Computed values

## InGaZnO4 in a low-density amorphous state at 5.24 g/cm³, O atom (bonded to 2 In and 2 Zn at 2.00 to 2.35 Å), defect-free, melt-quenched sample 7
HSE06 on r2SCAN geometries results
remark: such values missed their lab check; a learned potential made the glass; the sign means little, as η is near 1
C_Q (e²qQ/h) of ¹⁷O: -1.69 MHz

## a-In–Ga–Zn–O with cation ratio In:Ga:Zn = 3:2:1, In atom (with a share of the trapped electrons; neighbours O at 2.23, 2.23, 2.24 and 2.38 Å; nearest metal In at 2.81 Å; 4.25 Å from the defect) at interstitial H (charge -1; as a hydroxyl; nearest metals Zn at 2.3 Å, Ga at 2.5 Å, In at 2.7 Å, In at 2.7 Å and In at 2.7 Å)
r2SCAN meta-GGA results
remark: not checked against measurements; a learned potential made the glass; it may ionize in a larger cell; metals trap two of the electrons, and in HSE06 such forms are almost never as stable as charge +1; includes a lasting rearrangement of the glass; without the cell's charged background, about 0.2 eV higher per unit of positive charge; with the core hole its sign may differ
initial-state chemical shift of the In 1s binding energy from its mean in the defect-free film: 0.49 eV
initial-state contribution to the In 1s binding energy shift, referenced to the same atom with no defect present: 0.20 eV